Computed values

Q: What does DFT-PBE give for Al7As4Sb3 (R3m) (biaxially strained by -4.5% in the (0001) plane, cell otherwise fixed) (remark: doubtful: the gap is so narrow that the bands may be inverted)?
A: The electron effective mass is 0.31 m_e.

Task: estimate the GFN1-xTB (tight binding) result for ordered W0.25Mo0.75S2 (P-6m2) (uniaxial strain ∥ [11-20]: +0.75%) (remark: doubtful: it relaxed to a cell whose proportions differ from the given one's by over 8%).
Answer: electron effective mass 0.88 m_e

Q: What does PBE+D3(BJ) give for ordered GaTe0.25Se0.75 (P3m1) (at 4 GPa)?
A: The electron effective mass is 0.29 m_e.

Task: estimate the DFT-PBE result for Sc2AlN3 (C2/m) (-1.5% uniaxial strain along [100]).
Answer: electron effective mass 0.28 m_e

Task: estimate the GLLB-SC result for Pb2BiLiO6 (R3) (remark: doubtful).
Answer: electron effective mass 3.97 m_e

Q: What does GLLB-SC give for CaCN2 (R-3m) (under +1.5% shear between [0001] and [1-100])?
A: The electron effective mass is 0.61 m_e.

Q: What does DFT-PBEsol give for ZrPtS4 (P2/m)?
A: The electron effective mass is 0.40 m_e.

Q: What does DFT-PBE give for Ba3ZrTi2O9 (Amm2) (-2% uniaxial strain along [100])?
A: The electron effective mass is 0.85 m_e.

Q: What does DFT-PBE give for a nanosheet of ordered In0.5Ga0.5S (uniaxial strain of +1% parallel to the shortest primitive vector, no Poisson relaxation)?
A: The electron effective mass is 0.24 m_e.

Experiment gives unstrained CdTe (F-43m) an electron mass of 0.111 m_e.
Task: estimate the DFT (LDA) result for wurtzite CdTe (P6_3mc) (uniaxial strain ∥ [1-100]: -1%).
Answer: electron effective mass 0.06 m_e

Q: What does DFT-PBEsol give for ordered MoS0.5SeTe0.5 (P3m1) (+0.75% (0001) biaxial strain) (remark: doubtful: the gap is so narrow that the bands may be inverted)?
A: The electron effective mass is 0.60 m_e.

Q: What does MS2 give for a nanosheet of MnI2 (remark: doubtful)?
A: The electron effective mass is 0.97 m_e.

Task: estimate the rSCAN result for Al2Y3InN6 (P3m1).
Answer: electron effective mass 0.21 m_e

Q: What does WC give for HfAl2BaO6 (P4/mmm)?
A: The electron effective mass is 0.54 m_e.

Q: What does rev-vdW-DF2 give for ordered PbS0.25Se0.75 (Pmm2) (remark: doubtful: the gap is so narrow that the bands may be inverted)?
A: The electron effective mass is 0.13 m_e.

Q: What does DFT (LDA) give for ordered In0.5Ga0.5S0.125Se0.875 (P3m1) (at 2 GPa)?
A: The electron effective mass is 0.08 m_e.